{"compound": "Cu2Ni3Pd2", "space_group": "#8", "method": "BEEF-vdW", "remark": "doubtful: it includes the strain energy of another functional's geometry", "excess enthalpy over a mechanical mixture of C2/m Cu2Pd5 and C2/m Cu2Ni5 [meV/atom]": 22.07}